| Crystal | Case | Theory | Remark | 0 K thermochemical limit for the reaction [eV] |
|---|---|---|---|---|
| gas-phase dissociative electron attachment e⁻ + Ru(allyl)2(cod) → Ru(allyl)(cod) + allyl⁻ | cod: 1,5-cyclooctadiene | PBE0-D3(BJ)//ωB97X-D3(BJ) | not checked against measurements | 1.87 |
| gas-phase dissociative electron attachment e⁻ + Nb(NtBu)Cl3 → NbCl3 + NtBu⁻ | - | B2GP-PLYP-D3(BJ)//ωB97X-D3(BJ) | not checked against measurements; the double hybrid and the other functionals disagree | 5.89 |
| the gas-phase dissociative ionization e⁻ + GeMe3(acac) → GeMe3⁺ + acac + 2 e⁻ | acac: acetylacetonato | PBE0-D3(BJ)//ωB97X-D3(BJ) | not checked against measurements | 9.47 |
| the gas-phase dissociative electron attachment e⁻ + MgCp2 → MgCp⁻ + Cp | - | r2SCAN-D4//ωB97X-D3(BJ) | not checked against measurements | 2.58 |
| gas-phase dissociative electron attachment e⁻ + CH2=CF → CF⁻ + CH2 | parent molecule: 1-fluorovinyl radical | PBE0-D3(BJ)//ωB97X-D3(BJ) | not checked against measurements | 4.88 |
| the gas-phase dissociative electron attachment e⁻ + MoCl4(NEtMe) → MoCl3(NEtMe) + Cl⁻ | - | ωB97M-V//ωB97X-D3(BJ) | not checked against measurements | -1.38 |
| gas-phase dissociative electron attachment e⁻ + In(vinyl) → In⁻ + C2H3 | - | CCSD(T)//ωB97X-D3(BJ) | not checked against measurements; an atom's spin-orbit lowering may be too small | 2.28 |
| gas-phase dissociative ionization e⁻ + FeCp(OH) → FeCp + OH⁺ + 2 e⁻ | - | ωB97M-V//ωB97X-D3(BJ) | not checked against measurements; a ground state's spin is unsure | 17.60 |
| gas-phase dissociative ionization e⁻ + AuMe(PH3) → Au(PH3) + CH3⁺ + 2 e⁻ | - | CCSD(T)//ωB97X-D3(BJ) | not checked against measurements | 13.02 |
| electron-induced dipolar dissociation of gaseous CoH₂Cl into Cl⁻ and rearranged CoH₂⁺ | - | ωB97M-V//ωB97X-D3(BJ) | not checked against measurements; unsure, as CCSD(T) disagrees; a ground state's spin is unsure; a species has a lower, rearranged form | 6.01 |
| gas-phase ion-pair formation e⁻ + AlMe2(OiPr) → AlMe2⁺ + OiPr⁻ + e⁻ | - | r2SCAN-D4//ωB97X-D3(BJ) | not checked against measurements | 9.39 |
| the gas-phase ion-pair formation e⁻ + MoH2Cl2 → MoHCl2⁺ + H⁻ + e⁻ | - | r2SCAN-D4//ωB97X-D3(BJ) | not checked against measurements | 10.53 |
| gas-phase dissociative electron attachment e⁻ + W(CO)(NH3) → W(NH3)⁻ (as loosely held pieces) + CO | - | ωB97M-V//ωB97X-D3(BJ) | not checked against measurements | 1.33 |
| SiCl₃⁻ formation via Si atom loss upon electron attachment to gas-phase Si(SiCl₃) | - | PBE0-D3(BJ)//ωB97X-D3(BJ) | not checked against measurements | 0.01 |
| gas-phase DI channel e⁻ + PbOCl₂ → 2e⁻ + PbCl₂⁺ + O | - | PBE0-D3(BJ)//ωB97X-D3(BJ) | not checked against measurements | 10.68 |
| the gas-phase dissociative ionization e⁻ + CuCp(C2H4) → CuCp + C2H4⁺ + 2 e⁻ | - | ωB97M-V//ωB97X-D3(BJ) | not checked against measurements | 11.86 |
| the gas-phase ion-pair formation e⁻ + ReF4 → ReF3⁺ + F⁻ + e⁻ | - | B2GP-PLYP-D3(BJ)//ωB97X-D3(BJ) | not checked against measurements | 10.17 |
| dissociative electron attachment to gas-phase ReO(NH₂) yielding O⁻ and Re(NH₂) | - | CCSD(T)//ωB97X-D3(BJ) | not checked against measurements; some of this molecule's thresholds have a large triples correction | 5.37 |
| the gas-phase dissociative electron attachment e⁻ + B(SiH3)Cl2 → BCl2⁻ + SiH3 | - | CCSD(T)//ωB97X-D3(BJ) | not checked against measurements | 2.23 |
| gas-phase dissociative electron attachment e⁻ + AsH2Me → AsH2 + CH3⁻ | - | PBE0-D3(BJ)//ωB97X-D3(BJ) | not checked against measurements | 2.69 |
| gas-phase dissociative electron attachment e⁻ + ScHEt2 → ScEt2 + H⁻ | - | CCSD(T)//ωB97X-D3(BJ) | not checked against measurements | 2.63 |
| electron-attachment-induced fragmentation of vapor-phase Si(SiH₃)Cl₃ into Si(SiH₃)Cl₂⁻ and neutral Cl | - | ωB97M-V//ωB97X-D3(BJ) | not checked against measurements | 2.11 |
| gas-phase DI channel e⁻ + GeF₃I → 2e⁻ + GeF₃⁺ + I | - | r2SCAN-D4//ωB97X-D3(BJ) | not checked against measurements | 12.89 |
| electron-induced heterolytic cleavage of gas-phase GeH into the Ge cation and the H anion | - | CCSD(T)//ωB97X-D3(BJ) | not checked against measurements | 9.87 |
| the gas-phase dissociative electron attachment e⁻ + C2H4 → C2H3⁻ + H | parent molecule: ethylene | B2GP-PLYP-D3(BJ)//ωB97X-D3(BJ) | not checked against measurements | 4.04 |
| dissociative electron attachment to gas-phase AsOBr yielding Br⁻ and AsO | - | r2SCAN-D4//ωB97X-D3(BJ) | not checked against measurements | -0.31 |
| gas-phase dissociative electron attachment e⁻ + SiMe2(vinyl) → SiMe(vinyl)⁻ + CH3 | - | PBE0-D3(BJ)//ωB97X-D3(BJ) | not checked against measurements | 1.92 |
| gas-phase dissociative ionization e⁻ + SiMe3Et → SiMe3 + C2H5⁺ + 2 e⁻ | - | CCSD(T)//ωB97X-D3(BJ) | not checked against measurements | 11.87 |
| the gas-phase dissociative electron attachment e⁻ + ZrCl3(OEt) → ZrCl2(OEt) + Cl⁻ | - | PBE0-D3(BJ)//ωB97X-D3(BJ) | not checked against measurements | 1.44 |
| the gas-phase dissociative ionization e⁻ + Mg(NEt2)(OH) → Mg(NEt2) + OH⁺ + 2 e⁻ | - | r2SCAN-D4//ωB97X-D3(BJ) | not checked against measurements | 17.52 |
| reaction BF₃(OH₂)(g) + e⁻ → BF₂(OH₂)⁺(g) + F⁻(g) + e⁻ | - | ωB97M-V//ωB97X-D3(BJ) | not checked against measurements | 9.72 |
| gas-phase dissociative ionization e⁻ + SbH2(NEtMe) → SbH(NEtMe)⁺ + H + 2 e⁻ | - | B2GP-PLYP-D3(BJ)//ωB97X-D3(BJ) | not checked against measurements | 9.07 |